When thermal ALD of Mo on Mo(110) from MoH2Cp2, then NH3 (doses: 10 Pa for 2 s then 100 Pa for 10 s, with 5 s purges) is calculated with a mean-field microkinetic model on optB88-vdW//rev-vdW-DF2 (worse than guessing on published processes) (remark: this model missed its lab check; the model has no sink for the precursor's carbon, so any that stays limits growth; no growth of Mo, with solid C favoured; that may be false, as this functional puts deposition too far uphill), the net Mo gain per ALD cycle at a substrate temperature of 200 °C is 0.00 atoms/nm², the net Mo gain per ALD cycle at a substrate temperature of 300 °C is 0.00 atoms/nm² and the net Mo gain per ALD cycle at a substrate temperature of 400 °C is 0.0097 atoms/nm².